Computed values

amorphous InGaZnO₄ (a-InGaZnO₄), Ga atom (bonded to 4 O; 2.82 Å from the defect) at interstitial H (charge +1; as a hydroxyl; nearest metals Ga at 2.4 Å, Ga at 2.7 Å, Zn at 2.7 Å, Ga at 2.8 Å and Ga at 3.2 Å) by LAK on r²SCAN geometries (remark: such values missed their lab check; a learned potential made the glass; includes a lasting rearrangement of the glass) → C_Q(⁷¹Ga) 21.6 MHz
amorphous Ga₂O₃ (a-Ga₂O₃), Ga atom (bonded to 5 O; to 4 O without the defect; 3.37 Å from the defect) at an O vacancy (charge +2; the missing O was bonded to 3 Ga; nearest metals Ga at 2.1 Å, Ga at 2.1 Å, Ga at 2.3 Å, Ga at 2.7 Å and Ga at 3.1 Å) by HSE06 on r²SCAN geometries (remark: such values missed their lab check; a learned potential made the glass) → C_Q(⁷¹Ga) 22.3 MHz
amorphous In-Ga-Zn oxide (In:Ga:Zn = 1:3:2), Ga atom (bonded to 4 O at 1.84 to 1.90 Å), defect-free, quenched sample 1 by r2SCAN (remark: such values missed their lab check; a learned potential made the glass) → C_Q(⁷¹Ga) 11.7 MHz, electric field gradient asymmetry parameter 0.54
amorphous indium gallium zinc oxide with an atomic ratio of In:Ga:Zn = 1:1:2, Ga atom (bonded to 4 O; 2.97 Å from the defect) at interstitial H (charge -1; as a hydroxyl; nearest metals In at 2.5 Å, In at 2.6 Å, In at 2.8 Å, Zn at 2.8 Å and Ga at 3.0 Å) by LAK on r²SCAN geometries (remark: such values missed their lab check; a learned potential made the glass; metals trap two of the electrons, and in HSE06 such forms are almost never as stable as charge +1; includes a lasting rearrangement of the glass) → C_Q(⁷¹Ga) -8.3 MHz
amorphous In-Ga-Zn oxide (In:Ga:Zn = 5:1:6), Ga atom (bonded to 4 O; 2.62 Å from the defect) at interstitial H (charge +1; as a hydroxyl; nearest metals Zn at 2.4 Å, Zn at 2.5 Å, In at 2.5 Å, Zn at 2.5 Å and Ga at 2.6 Å) by LAK on r²SCAN geometries (remark: such values missed their lab check; a learned potential made the glass) → C_Q(⁷¹Ga) 16.3 MHz
amorphous Ga-Zn-O with Ga:Zn = 1:5, Ga atom (neighbours O at 1.78, 1.81 and 1.89 Å; H at 1.66 Å; nearest metal Zn at 2.82 Å; 1.66 Å from the defect) at an O vacancy holding two H (charge 0; as two H on metals; the missing O was bonded to 2 Ga and 1 Zn; nearest metals Ga at 1.7 Å, Zn at 1.9 Å, Ga at 2.9 Å, Zn at 3.4 Å and Zn at 3.6 Å) by LAK on r²SCAN geometries (remark: such values missed their lab check; a learned potential made the glass; includes a lasting rearrangement of the glass) → C_Q(⁷¹Ga) -22.3 MHz, electric field gradient asymmetry parameter 0.69
amorphous indium gallium zinc oxide with an atomic ratio of In:Ga:Zn = 1:3:6, Ga atom (bonded to 4 O at 1.79 to 1.92 Å), quenched structure 2, no defects by HSE06 on r²SCAN geometries (remark: such values missed their lab check; a learned potential made the glass) → C_Q(⁷¹Ga) -22.8 MHz
amorphous In-Ga oxide (In:Ga = 3:1), Ga atom (bonded to 6 O at 1.92 to 2.25 Å), defect-free, quenched sample 4 by r2SCAN (remark: such values missed their lab check; a learned potential made the glass; the sign means little, as η is near 1) → C_Q(⁷¹Ga) -8.1 MHz, electric field gradient asymmetry parameter 0.95
amorphous In-Ga oxide (In:Ga = 1:2), Ga atom (bonded to 5 O; 3.72 Å from the defect) at interstitial H (charge -1; as H on metal; nearest metals Ga at 1.5 Å, Ga at 2.2 Å, Ga at 2.8 Å, Ga at 3.1 Å and Ga at 3.7 Å) by HSE06 on r²SCAN geometries (remark: such values missed their lab check; a learned potential made the glass; usually not the lowest form at this charge; includes a lasting rearrangement of the glass) → C_Q(⁷¹Ga) -30.3 MHz
amorphous Ga-Zn oxide (Ga:Zn = 1:2), Ga atom (bonded to 5 O; 3.50 Å from the defect) at interstitial H (charge -1; as H on metal; nearest metals Ga at 1.6 Å, Zn at 1.8 Å, Zn at 2.8 Å, Ga at 2.9 Å and Ga at 2.9 Å) by r2SCAN (remark: such values missed their lab check; a learned potential made the glass; usually not the lowest form at this charge; the sign means little, as η is near 1) → C_Q(⁷¹Ga) -20.4 MHz, electric field gradient asymmetry parameter 0.99
amorphous indium gallium zinc oxide with an atomic ratio of In:Ga:Zn = 1:2:1, Ga atom (neighbours O at 1.85, 1.86, 1.88 and 2.28 Å; H at 1.66 Å; nearest metal Ga at 2.87 Å; 1.66 Å from the defect) at an O vacancy holding two H (charge 0; as two H on metals; the missing O was bonded to 1 In, 2 Ga and 1 Zn; nearest metals Zn at 1.9 Å, Ga at 2.0 Å, In at 2.2 Å, Ga at 3.0 Å and Ga at 3.2 Å) by r2SCAN (remark: such values missed their lab check; a learned potential made the glass; includes a lasting rearrangement of the glass) → C_Q(⁷¹Ga) 8.7 MHz, electric field gradient asymmetry parameter 0.56
amorphous In-Ga-Zn oxide (In:Ga:Zn = 2:1:3), Ga atom (bonded to 4 O; to 5 O without the defect; 2.62 Å from the defect) at interstitial H (charge -1; as H on metal; nearest metals In at 1.7 Å, Ga at 2.6 Å, Zn at 2.7 Å, Ga at 2.8 Å and Zn at 3.1 Å) by LAK on r²SCAN geometries (remark: such values missed their lab check; a learned potential made the glass; usually not the lowest form at this charge; includes a lasting rearrangement of the glass) → C_Q(⁷¹Ga) 17.4 MHz
amorphous In-Ga-O with In:Ga = 2:1, Ga atom (bonded to 5 O at 1.88 to 2.02 Å), quenched structure 2, no defects by LAK on r²SCAN geometries (remark: such values missed their lab check; a learned potential made the glass; the sign means little, as η is near 1) → C_Q(⁷¹Ga) 6.8 MHz
amorphous Ga-Zn oxide (Ga:Zn = 2:1), Ga atom (bonded to 6 O; 2.89 Å from the defect) at interstitial H (charge +1; as a hydroxyl; nearest metals Zn at 2.2 Å, Zn at 2.4 Å, Zn at 2.5 Å, Ga at 2.7 Å and Zn at 2.9 Å) by r2SCAN (remark: such values missed their lab check; a learned potential made the glass) → C_Q(⁷¹Ga) -19.8 MHz, electric field gradient asymmetry parameter 0.60
amorphous indium gallium zinc oxide with an atomic ratio of In:Ga:Zn = 3:2:1, Ga atom (bonded to 4 O; 2.63 Å from the defect) at interstitial H (charge +1; as a hydroxyl; nearest metals In at 2.4 Å, In at 2.6 Å, Ga at 2.6 Å, Ga at 2.6 Å and Zn at 2.7 Å) by HSE06 on r²SCAN geometries (remark: such values missed their lab check; a learned potential made the glass) → C_Q(⁷¹Ga) -17.0 MHz
amorphous In-Ga-O with In:Ga = 1:5, Ga atom (bonded to 6 O; to 5 O without the defect; 2.81 Å from the defect) at interstitial H (charge -1; as a hydroxyl; nearest metals Ga at 2.3 Å, Ga at 2.4 Å, In at 2.6 Å, Ga at 2.8 Å and Ga at 3.0 Å) by HSE06 on r²SCAN geometries (remark: such values missed their lab check; a learned potential made the glass; metals trap two of the electrons, and in HSE06 such forms are almost never as stable as charge +1) → C_Q(⁷¹Ga) 15.1 MHz
amorphous In-Ga-Zn oxide (In:Ga:Zn = 2:2:1), Ga atom (bonded to 4 O; 4.00 Å from the defect) at interstitial H (charge -1; as H on metal; nearest metals Ga at 1.6 Å, Ga at 2.4 Å, Zn at 2.5 Å, Zn at 3.0 Å and In at 3.5 Å) by r2SCAN (remark: such values missed their lab check; a learned potential made the glass; usually not the lowest form at this charge; includes a lasting rearrangement of the glass) → C_Q(⁷¹Ga) -13.4 MHz, electric field gradient asymmetry parameter 0.55
amorphous In-Ga-Zn oxide (In:Ga:Zn = 4:2:3), Ga atom (bonded to 5 O; 2.76 Å from the defect) at interstitial H (charge +1; as a hydroxyl; nearest metals Ga at 2.4 Å, In at 2.7 Å, Ga at 2.8 Å, In at 2.8 Å and In at 2.8 Å) by LAK on r²SCAN geometries (remark: such values missed their lab check; a learned potential made the glass) → C_Q(⁷¹Ga) -21.2 MHz
amorphous Ga-Zn-O with Ga:Zn = 1:1, Ga atom (bonded to 4 O at 1.81 to 1.88 Å), quenched structure 2, no defects by HSE06 on r²SCAN geometries (remark: such values missed their lab check; a learned potential made the glass) → C_Q(⁷¹Ga) 14.9 MHz
amorphous indium gallium zinc oxide with an atomic ratio of In:Ga:Zn = 5:1:3, Ga atom (bonded to 4 O at 1.82 to 1.89 Å), quenched structure 3, no defects by r2SCAN (remark: such values missed their lab check; a learned potential made the glass) → C_Q(⁷¹Ga) 13.9 MHz, electric field gradient asymmetry parameter 0.05
amorphous In-Ga-Zn oxide (In:Ga:Zn = 1:4:1), Ga atom (bonded to 5 O; 3.58 Å from the defect) at interstitial H (charge -1; as H on metal; nearest metals Ga at 1.6 Å, Ga at 2.2 Å, Ga at 3.2 Å, Ga at 3.3 Å and In at 3.4 Å) by HSE06 on r²SCAN geometries (remark: such values missed their lab check; a learned potential made the glass; usually not the lowest form at this charge; includes a lasting rearrangement of the glass) → C_Q(⁷¹Ga) -22.8 MHz
amorphous Ga-Zn-O with Ga:Zn = 5:1, Ga atom (bonded to 4 O at 1.82 to 1.87 Å), quenched structure 2, no defects by r²SCAN with semicore states (remark: such values missed their lab check; a learned potential made the glass) → C_Q(⁷¹Ga) 22.5 MHz
amorphous In-Ga-Zn oxide (In:Ga:Zn = 2:1:2), Ga atom (bonded to 4 O at 1.83 to 1.91 Å), defect-free, quenched sample 1 by r²SCAN with semicore states (remark: such values missed their lab check; a learned potential made the glass; the sign means little, as η is near 1) → C_Q(⁷¹Ga) -16.0 MHz
amorphous In-Ga-Zn oxide (In:Ga:Zn = 3:1:1), Ga atom (bonded to 4 O; 3.22 Å from the defect) at an O vacancy holding one H (charge +1; as H on metal; the missing O was bonded to 2 In and 1 Zn; nearest metals In at 1.9 Å, In at 2.2 Å, Zn at 3.0 Å, Ga at 3.2 Å and In at 3.7 Å) by HSE06 on r²SCAN geometries (remark: such values missed their lab check; a learned potential made the glass; includes a lasting rearrangement of the glass) → C_Q(⁷¹Ga) -19.5 MHz
amorphous In-Ga-Zn oxide (In:Ga:Zn = 1:1:4), Ga atom (bonded to 4 O; 2.35 Å from the defect) at interstitial H (charge -1; as H on metal; nearest metals In at 1.8 Å, Ga at 2.4 Å, Zn at 2.6 Å, Zn at 2.7 Å and Ga at 3.3 Å) by LAK on r²SCAN geometries (remark: such values missed their lab check; a learned potential made the glass; usually not the lowest form at this charge) → C_Q(⁷¹Ga) -25.4 MHz
amorphous indium gallium zinc oxide with an atomic ratio of In:Ga:Zn = 4:1:1, Ga atom (bonded to 6 O at 1.91 to 2.13 Å), quenched structure 4, no defects by LAK on r²SCAN geometries (remark: such values missed their lab check; a learned potential made the glass) → C_Q(⁷¹Ga) 11.2 MHz